DFT results

Calculations on Sr<sub>9</sub>Rh<sub>2</sub>Ag<sub>4</sub> (P-1, no. 2) (temperature: melting, phases: both) with ab initio molecular dynamics (r2SCAN, at a learned potential's melting point) yield a mean atomic volume of the crystal at the computed melting point from first-principles molecular dynamics of 34.63 A^3/atom. Calculations on KIn<sub>3</sub> (I-4m2, no. 119) (temperature: melting, phases: both) with ab initio molecular dynamics (r2SCAN, at a learned potential's melting point) yield a mean atomic volume of the crystal at the computed melting point from first-principles molecular dynamics of 35.40 A^3/atom.